Crystal, System, Method, Remark, Intrinsic E_c from the steepest slope of the path (forward) [MV/cm], "E_c (intrinsic, max. path slope, backward) [MV/cm]"
polar orthorhombic ZrO₂ (space group Pca2_1) with 3.12% of the cations replaced by La and 3.12% by V, "stress-free, one quasi-random Zr30LaVO64 cell, uniform polarization reversal through the tetragonal structure", r2SCAN+rVV10, this method missed its lab check; real films switch at far lower fields, 7.3, 8.1
polar Pca2₁ phase of HfO₂ with 12.5 cat.% Gd and compensating vacancies on 3.12% of O sites, "(111) film at -2% biaxial strain, one quasi-random Hf28Gd4O62 cell, uniform polarization reversal with oxygen crossing the cation planes, through Pbcm", r2SCAN, the same calculation in r2SCAN+rVV10 missed its lab check; real films switch at far lower fields, 19.8, 30.8
O-deficient orthorhombic Pca2_1 ZrO₂ with uncompensated vacancies on 1.56% of the O sites, "(001) film at +2% biaxial strain, Zr32O63 cell, uniform polarization reversal with oxygen crossing the cation planes, through Pbcm", r2SCAN+rVV10, this method missed its lab check; real films switch at far lower fields, 12.4, 12.4
wurtzite-structure ZnS with 16.7% of its cation sites occupied by Cd, "stress-free, one quasi-random Zn40Cd8S48 cell, uniform polarization reversal through the layered hexagonal structure", r2SCAN+rVV10, this method missed its lab check; real films switch at far lower fields, 33.3, 33.3
polar o-HfO₂ co-doped with cation-site Gd (12.5%) and anion-site F (6.25%), "stress-free, one quasi-random Hf28Gd4O60F4 cell, uniform polarization reversal with oxygen crossing the cation planes, through Pbcm", r2SCAN, the same calculation in r2SCAN+rVV10 missed its lab check; real films switch at far lower fields, 17.4, 16.9
wurtzite AlN co-doped with Mg (8.33% of cation sites) and Hf (8.33% of cation sites), "(0001) film at 0% biaxial strain, one quasi-random Al40Mg4Hf4N48 cell, uniform polarization reversal through the layered hexagonal structure", LDA, the same calculation in r2SCAN+rVV10 missed its lab check; real films switch at far lower fields, 27.6, 26.9
As-doped wurtzite Al₀.₆₇Sc₀.₃₃N (8.33% anion substitution), "stress-free, one quasi-random Al32Sc16N44As4 cell, uniform polarization reversal through the layered hexagonal structure", r2SCAN+rVV10, this method missed its lab check; real films switch at far lower fields, 26.2, 27.7
polar orthorhombic ZrO₂ (space group Pca2_1) with 3.12% of the cations replaced by Mg and 6.25% by Nb, "stress-free, one quasi-random Zr29Nb2MgO64 cell, uniform polarization reversal with oxygen crossing the cation planes, through Pbcm", r2SCAN+rVV10, this method missed its lab check; real films switch at far lower fields, 13.2, 13.3
polar orthorhombic Hf₀.₅Zr₀.₅O₂ (space group Pca2_1) with 3.12% of the cations replaced by Ca and 6.25% by Ta, "stress-free, one quasi-random Zr15Hf14Ta2CaO64 cell, uniform polarization reversal with oxygen crossing the cation planes, through Pbcm", r2SCAN, the same calculation in r2SCAN+rVV10 missed its lab check; real films switch at far lower fields, 16.9, 17.4
wurtzite-structure BeO with 8.33% of its cation sites occupied by Mg, "stress-free, one quasi-random Be44Mg4O48 cell, uniform polarization reversal through the layered hexagonal structure", r2SCAN, the same calculation in r2SCAN+rVV10 missed its lab check; real films switch at far lower fields, 48.1, 47.7
polar orthorhombic HfO₂ (space group 29) with a cation-site Ti fraction of 6.25%, "(111) film at -2% biaxial strain, one quasi-random Hf30Ti2O64 cell, uniform polarization reversal with oxygen crossing the cation planes, through Pbcm", r2SCAN+rVV10, this method missed its lab check; real films switch at far lower fields, 16.7, 16.1
wurtzite-structure ZnO with 8.33% of its cation sites occupied by Cd, "(0001) film at -2% biaxial strain, one quasi-random Zn44Cd4O48 cell, uniform polarization reversal through the layered hexagonal structure", r2SCAN, the same calculation in r2SCAN+rVV10 missed its lab check; real films switch at far lower fields, 40.9, 39.1